Calculations on the (11-20) face of hexagonal Y3Ca (P-6m2) (5.4-Å-thick slab) with HISS (remark: doubtful: it includes the strain energy of another functional's geometry) yield a surface energy of 0.86 J/m². With DFT-HSE06, we obtain for the (001) face of cubic HgPd (P213) (7.8-Å-thick slab) a calculated band gap Eg of 0.00 eV. Calculations on the (100) face of orthorhombic MgRb2HF3 (Immm) (6.1-Å-thick slab) with DFT-r2SCAN yield an ionization potential (IP) of 4.78 eV. Calculations on Hf substituting for Ti in Ti3Se4 (P63/m) (1 in 12) with rMS-RPBEl (remark: doubtful: the average over energy may be far from the value at the Fermi level itself, and can even change the other way) yield an electronic density of states near the Fermi level (within about 0.4 eV) of 0.570 states/eV per atom. With EV93, we obtain for Li8SrCaBi4 (P2/m) a median energy of optical transitions of 2.910 eV. Calculations on Hg replacing Ag in monoclinic Ag2MgSiSSe3 (Cm) (substituted fraction x = 1/8) with DFT-r2SCAN yield a unit-cell parameter a of 7.989 Å, a cell length b of 8.091 Å, a lattice parameter c of 7.171 Å and a relative change in volume per atom of 0.924 %. With DFT-r2SCAN, we obtain for Sb replacing Te (site 3 of 6) in triclinic Hg3Cd4SeTe6 (P1) (substituted fraction x = 1/12) a unit-cell parameter a of 4.601 Å, a cell length b of 10.28 Å, a lattice parameter c of 11.23 Å, an average of the 4 shortest interatomic distances from the doping site of 2.754 Å and a relative change in volume per atom of -0.290 %. With MS2, we obtain for the neutral As vacancy in tetragonal Al3GaAs4 (I-42m) (vs. pure elements, 32 atoms/cell) (remark: doubtful: it includes the strain energy of another functional's geometry) an E_form of 4.23 eV. Calculations on the (100) face of tetragonal CoNa3O2 (P42/mnm) (13.9-Å-thick slab) with DFT-HSE06 yield an ionization potential (IP) of 3.42 eV. Calculations on neutral Nb on the Ti site (site 3 of 3) in orthorhombic Ti3NbO8 (Pmm2) (vs. pure elements, 24 atoms/cell) with DFT-HSE06 (remark: doubtful: it includes the strain energy of another functional's geometry) yield an E_form of 2.41 eV. Calculations on monoclinic In3Al5Se8 (Cm) with r2SCAN+D3(BJ) (remark: doubtful) yield a CBM effective mass of 0.51 m0. With DFT-HSE06, we obtain for Ru3Co2RhAl6 (Cmmm) a calculated band gap Eg of 0.00 eV. Calculations on tetragonal Zn2AgPd (P4/mmm) with DFT-HSE06 yield an electronic density of states near the Fermi level (within about 0.2 eV) of 0.289 states/eV per atom and a Fermi velocity averaged over the Fermi surface of 10.27 10⁵ m/s. With DFT-PBEsol, we obtain for tetragonal AuPt2Hf (P4/mmm) a formation energy from the elements of -0.82 eV/atom. Calculations on PbCdOCl2 (P21/c) with DFT-r2SCAN yield a formation energy from the elements of -1.39 eV/atom. With DFT (LDA), we obtain for a 2D sheet of hexagonal TiS2 (P63mc) (3-layer stack) (remark: doubtful) a work function of 5.99 eV.